Computed values

DFT (PBEsol) run on Mo3Sn (P4/mmm), fixed Ta3Sn cell finished: DOS within ~0.2 eV of EF = 1.185 states/eV per atom, Fermi velocity averaged over the Fermi surface = 3.247 10⁵ m/s, polarization-averaged intraband plasma energy = 4.994 eV, Drude plasma frequency for light polarized in the basal plane = 5.078 eV, intraband plasma energy for polarisation parallel to the c axis = 4.822 eV, direction-averaged resistivity scaling figure of merit (ρ0λ) = 7.859 10⁻¹⁶ Ω m²
DFT (PBEsol) run on SrAuSi (P-6m2) finished: DOS within ~0.2 eV of EF = 0.534 states/eV per atom, Fermi velocity averaged over the Fermi surface = 5.546 10⁵ m/s, shear modulus (VRH average) = 31.00 GPa, polycrystalline Young's modulus (Hill) = 80.71 GPa, elastic stiffness constant C11 = 136.8 GPa, elastic stiffness constant C12 = 67.87 GPa
HSE06 hybrid DFT run on Pd2In3 (P-3m1) finished: DOS within ~0.2 eV of EF = 0.234 states/eV per atom
r2SCAN+D3(BJ)-ATM run on Sc3Cu2Zn (P4/mmm), [110] axis strained uniaxially by +0.5% finished: DOS within ~0.2 eV of EF = 0.622 states/eV per atom, strain energy = 0.208 meV atom⁻¹, σ (uniaxial, tension positive) = 0.625 GPa
SG4 run on Zr3O (R-3c), fixed Zr3N cell finished: DOS within ~0.2 eV of EF = 0.433 states/eV per atom
r2SCAN meta-GGA run on MgNiCu (Imma) finished: DOS within ~0.2 eV of EF = 0.535 states/eV per atom, polarization-averaged intraband plasma energy = 5.288 eV, direction-averaged resistivity scaling figure of merit (ρ0λ) = 9.549 10⁻¹⁶ Ω m²
v2-sregTM run on Pd7In (I4/mmm) finished: DOS within ~0.2 eV of EF = 1.227 states/eV per atom
r2SCAN meta-GGA run on CrCoNi2 (P4/mmm), on the lattice of CrCoPt2 finished: DOS within ~0.2 eV of EF = 1.116 states/eV per atom, Fermi velocity averaged over the Fermi surface = 2.471 10⁵ m/s, spin polarization near the Fermi level = -0.13 %, largest local magnetic moment (spin contribution) = 3.260 μ_B
HSE06+D3(BJ) run on ReMoS3Te (P3m1), pressure: 3 GPa finished: DOS within ~0.2 eV of EF = 0.264 states/eV per atom
WC run on Ca2RuGa3 (R-3m) finished: DOS within ~0.2 eV of EF = 0.633 states/eV per atom
DFT (PBEsol) run on Nb2CSi (P63/mmc) finished: DOS within ~0.2 eV of EF = 0.359 states/eV per atom, shear modulus (VRH average) = 116.8 GPa, polycrystalline Young's modulus (Hill) = 297.9 GPa, elastic stiffness constant C11 = 322.1 GPa, elastic stiffness constant C12 = 141.7 GPa, elastic stiffness constant C13 = 183.5 GPa
OFR2 run on Tl2BaPtO4 (I-4m2) finished: DOS within ~0.2 eV of EF = 1.187 states/eV per atom